First-principles data

## H-terminated Si(110) (apart from the reaction site), band of the bend of GeH bonded to Ge and two Si (2 modes per cell) at the reacting site after the step SiH4(g) → SiH3* + H* (at two bonded surface atoms (bare Ge and bare Ge)), cell area 1.3 nm²
DFT (PBEsol) results
remark: the product may have lower forms
intensity-weighted band centre (harmonic): 548 cm^-1

## quartz (SiO$_2$) in P3$_2$21, C interstitial, charge -1, C1 symmetry, local vibrational mode: the 2nd highest of 2, an asymmetric Si-C-Si stretch, in a phonon gap
r2SCAN meta-GGA results
remark: its lab check passed, but had no case like this
wave number within the harmonic approximation: 1013 cm^-1
ω$_{harm}$ (¹²C → ¹³C at the defect's C): 992 cm^-1
harmonic wavenumber ν̃ with a nearby oxygen-16 atom replaced by oxygen-18: 987 cm^-1